1. BaTiF5 (C2/c, No. 15), neutral interstitial H atom, vs. pure elements, 42 atoms/cell: SCAN+rVV10 (remark: doubtful: it includes the strain energy of another functional's geometry) formation energy 0.99 eV
2. MgWN2 (P63/mmc): hybrid DFT (HSE06) computed band gap 1.62 eV